{"formula": "CuTaNbTe4", "sg": "Pm", "xc": "r2SCAN", "R(450 nm) [%]": 38, "R(550 nm) [%]": 35, "R(633 nm) [%]": 34, "R(650 nm) [%]": 33}
{"formula": "Al₁₄GaGe", "sg": "Amm2, #38", "xc": "r2SCAN", "R(450 nm) [%]": 92, "R(550 nm) [%]": 92, "R(633 nm) [%]": 92, "R(650 nm) [%]": 92}
{"formula": "Ni₂La", "sg": "I4₁/amd, #141", "xc": "r2SCAN", "R(450 nm) [%]": 55, "R(550 nm) [%]": 59, "R(633 nm) [%]": 58, "R(650 nm) [%]": 58}
{"formula": "La3Bi2S", "sg": "P-3m1", "xc": "r2SCAN+rVV10", "R(450 nm) [%]": 35, "R(550 nm) [%]": 36, "R(633 nm) [%]": 35, "R(650 nm) [%]": 35}
{"formula": "In₂RhRu", "sg": "P4/mmm, #123", "xc": "r2SCAN", "R(450 nm) [%]": 43, "R(550 nm) [%]": 47, "R(633 nm) [%]": 49, "R(650 nm) [%]": 51}
{"formula": "AuAg₄Mg", "sg": "C2/m, #12", "xc": "r2SCAN", "R(450 nm) [%]": 66, "R(550 nm) [%]": 86, "R(633 nm) [%]": 91, "R(650 nm) [%]": 91}
{"formula": "PtPd₂Nb₂", "sg": "Immm, #71", "xc": "r2SCAN", "R(450 nm) [%]": 53, "R(550 nm) [%]": 54, "R(633 nm) [%]": 56, "R(650 nm) [%]": 56}
{"formula": "Ag₂Mg₃Sc₂", "sg": "C2/m, #12", "xc": "r2SCAN", "R(450 nm) [%]": 49, "R(550 nm) [%]": 53, "R(633 nm) [%]": 59, "R(650 nm) [%]": 60}
{"formula": "AlZn₃Sc₂", "sg": "P6₃/mmc, #194", "xc": "r2SCAN", "R(450 nm) [%]": 44, "R(550 nm) [%]": 55, "R(633 nm) [%]": 57, "R(650 nm) [%]": 57}
{"formula": "CaLaN4", "sg": "C2", "xc": "r2SCAN", "R(450 nm) [%]": 34, "R(550 nm) [%]": 61, "R(633 nm) [%]": 64, "R(650 nm) [%]": 64}
{"formula": "InCoLa₆", "sg": "C2/m, #12", "xc": "r2SCAN", "R(450 nm) [%]": 57, "R(550 nm) [%]": 60, "R(633 nm) [%]": 63, "R(650 nm) [%]": 63}
{"formula": "Pd₅RhSc₂", "sg": "Pbam, #55", "xc": "r2SCAN", "R(450 nm) [%]": 66, "R(550 nm) [%]": 57, "R(633 nm) [%]": 47, "R(650 nm) [%]": 46}
{"formula": "NaEuCoH6", "sg": "F-43m", "xc": "r2SCAN", "R(450 nm) [%]": 14, "R(550 nm) [%]": 10, "R(633 nm) [%]": 9, "R(650 nm) [%]": 9}
{"formula": "RuErGe", "sg": "Pnma, #62", "xc": "r2SCAN", "R(450 nm) [%]": 45, "R(550 nm) [%]": 47, "R(633 nm) [%]": 49, "R(650 nm) [%]": 50}
{"formula": "AuHfGe₂", "sg": "P4/nmm, #129", "xc": "r2SCAN", "R(450 nm) [%]": 58, "R(550 nm) [%]": 56, "R(633 nm) [%]": 60, "R(650 nm) [%]": 61}
{"formula": "Sr2AgAuSb2", "sg": "P-6m2", "xc": "r2SCAN+rVV10", "R(450 nm) [%]": 51, "R(550 nm) [%]": 54, "R(633 nm) [%]": 48, "R(650 nm) [%]": 46}
{"formula": "SnAg₄Mg₅", "sg": "P4/mmm, #123", "xc": "r2SCAN", "R(450 nm) [%]": 80, "R(550 nm) [%]": 83, "R(633 nm) [%]": 81, "R(650 nm) [%]": 80}
{"formula": "Sc3ZrO", "sg": "P4/mmm", "xc": "r2SCAN", "R(450 nm) [%]": 48, "R(550 nm) [%]": 47, "R(633 nm) [%]": 52, "R(650 nm) [%]": 53}
{"formula": "Al₃Ni₂Ca₂", "sg": "C2/m, #12", "xc": "r2SCAN", "R(450 nm) [%]": 48, "R(550 nm) [%]": 50, "R(633 nm) [%]": 52, "R(650 nm) [%]": 53}
{"formula": "Fe₂YSr₃O₉", "sg": "P3̄m1, #164", "xc": "r2SCAN+U", "R(450 nm) [%]": 22, "R(550 nm) [%]": 15, "R(633 nm) [%]": 16, "R(650 nm) [%]": 17}
{"formula": "LaNiAu2", "sg": "Cmcm", "xc": "r2SCAN", "R(450 nm) [%]": 45, "R(550 nm) [%]": 53, "R(633 nm) [%]": 55, "R(650 nm) [%]": 54}
{"formula": "PtMnTi₂Sb₂", "sg": "R3m, #160", "xc": "r2SCAN", "R(450 nm) [%]": 47, "R(550 nm) [%]": 47, "R(633 nm) [%]": 45, "R(650 nm) [%]": 45}
{"formula": "CoFeMn₂", "sg": "F4̄3m, #216", "xc": "r2SCAN", "R(450 nm) [%]": 56, "R(550 nm) [%]": 54, "R(633 nm) [%]": 52, "R(650 nm) [%]": 52}
{"formula": "PdNiNb", "sg": "Pmmn, #59", "xc": "r2SCAN", "R(450 nm) [%]": 55, "R(550 nm) [%]": 54, "R(633 nm) [%]": 56, "R(650 nm) [%]": 56}
{"formula": "MgHfPd", "sg": "P4/nmm", "xc": "r2SCAN", "R(450 nm) [%]": 60, "R(550 nm) [%]": 57, "R(633 nm) [%]": 52, "R(650 nm) [%]": 51}
{"formula": "Ta3Nb4Au", "sg": "Pmmm", "xc": "r2SCAN", "R(450 nm) [%]": 52, "R(550 nm) [%]": 60, "R(633 nm) [%]": 62, "R(650 nm) [%]": 63}
{"formula": "CuIr₆Rh₅", "sg": "Immm, #71", "xc": "r2SCAN", "R(450 nm) [%]": 76, "R(550 nm) [%]": 78, "R(633 nm) [%]": 79, "R(650 nm) [%]": 80}
{"formula": "Rh₃Fe₅", "sg": "Cmmm, #65", "xc": "r2SCAN", "R(450 nm) [%]": 58, "R(550 nm) [%]": 54, "R(633 nm) [%]": 55, "R(650 nm) [%]": 55}
{"formula": "ScPtGa5", "sg": "P4/mmm", "xc": "r2SCAN", "R(450 nm) [%]": 58, "R(550 nm) [%]": 60, "R(633 nm) [%]": 59, "R(650 nm) [%]": 58}
{"formula": "CuIrGe₄", "sg": "I4/mcm, #140", "xc": "r2SCAN", "R(450 nm) [%]": 57, "R(550 nm) [%]": 56, "R(633 nm) [%]": 58, "R(650 nm) [%]": 58}
{"formula": "TaBaO₃", "sg": "Pm3̄m, #221", "xc": "r2SCAN", "R(450 nm) [%]": 1, "R(550 nm) [%]": 21, "R(633 nm) [%]": 58, "R(650 nm) [%]": 75}
{"formula": "CaBi2TeO8", "sg": "Cmmm", "xc": "r2SCAN", "R(450 nm) [%]": 21, "R(550 nm) [%]": 15, "R(633 nm) [%]": 14, "R(650 nm) [%]": 13}